{"compound": "polar orthorhombic (Pca21) HfO2 with Ca on 3.12% of the cation sites and W on 3.12% of the cation sites", "system": "stress-free, one quasi-random Hf30CaWO64 cell, uniform polarization reversal with the polar and spacer layers swapping roles", "method": "HSE06 on r2SCAN+rVV10 geometries", "remark": "another path to the same state is lower", "theoretical band gap (at the transition state) [eV]": 4.37}
{"compound": "antipolar orthorhombic (Pbca) HfO2 with Mg on 6.25% of the cation sites and Ta on 12.5% of the cation sites", "system": "stress-free, one quasi-random Hf26Ta4Mg2O64 cell", "method": "DFT-r2SCAN", "remark": "not checked against measurements", "theoretical band gap (counting any defect levels) [eV]": 3.69}
{"compound": "wurtzite AlN with Mg on 12.5% of the cation sites and Zr on 12.5% of the cation sites, with the dopants filling adjacent basal planes in turn", "system": "stress-free, Al36Mg6Zr6N48 cell", "method": "HSE06 on r2SCAN+rVV10 geometries", "remark": "this method missed its lab check", "theoretical band gap (counting any defect levels) [eV]": 3.19}
{"compound": "zinc blende GaN with Dy on 4.17% of the cation sites", "system": "stress-free, one quasi-random Ga46Dy2N48 cell", "method": "HSE06 on r2SCAN+rVV10 geometries", "remark": "this method missed its lab check; 4f levels left out", "theoretical band gap (counting any defect levels) [eV]": 3.08}